Computed values

W₂Ru (Cmcm) by HSE06 → calculated band gap 0.00 eV
MgCdZn₂O₄ (Pmm2) by TASK → calculated band gap 2.09 eV
CoPtNiSi₃ (Pmm2), (100) biaxial strain, ε = +0.5% by GGA-PBEsol → density of states within about 0.2 eV of the Fermi level 0.546 states/eV per atom, energy relative to the unstrained cell 0.163 meV/atom, mean in-plane stress, positive in tension 0.455 GPa
Ba₂SnTiO₆ (Fm3̄m), uniaxial [110] strain of -3% by GGA-PBEsol → volume 13.1 Å³ per atom